InGaZnO4 in a low-density amorphous state at 5.53 g/cm³, O atom (bonded to 1 In, 1 Ga and 1 Zn; to 1 In, 1 Ga and 2 Zn without the defect; 2.52 Å from the defect) at interstitial H (charge -1; as H on metal; nearest metals Zn at 1.7 Å, In at 1.9 Å, Zn at 3.0 Å, Ga at 3.3 Å and Ga at 3.5 Å) by HSE06 on r²SCAN geometries (remark: such values missed their lab check; a learned potential made the glass; usually not the lowest form at this charge; the sign means little, as η is near 1) -> ¹⁷O quadrupole coupling constant (C_Q) -4.39 MHz
amorphous In-Zn oxide (In:Zn = 1:2), O atom (bonded to 1 In and 3 Zn; 3.57 Å from the defect) at interstitial H (charge -1; as H on metal; nearest metals In at 1.9 Å, In at 1.9 Å, In at 3.1 Å, Zn at 3.1 Å and Zn at 3.2 Å) by r²SCAN (remark: such values missed their lab check; a learned potential made the glass; usually not the lowest form at this charge) -> ¹⁷O quadrupole coupling constant (C_Q) -3.05 MHz, electric field gradient asymmetry parameter 0.47